crystal & case & functional & remark & core-level N 1s binding-energy shift (relative to N bonded to 2 C and Ta in gaseous Ta(NMe2)5, a mean over 5 such atoms) [eV] \\
\hline
clean monoclinic HfO$_2$(001) surface & N atom (in C10H30N5Ta; bonded to 2 C and Ta, and to Hf of the surface; N-C 1.48 Å, N-Ta 2.70 Å, N-surface Hf 2.25 Å) of reacted Ta(NMe2)5 (split into C8H24N4Ta (on Hf and O) and C2H6N (on Hf)), surface coverage 0.95 nm⁻² & HSE06 ΔSCF on r2SCAN+rVV10 geometries & not checked against measurements; the surface is metastable, as it has a lower form; includes a rearrangement of the slab; other products may be lower & 0.03 \\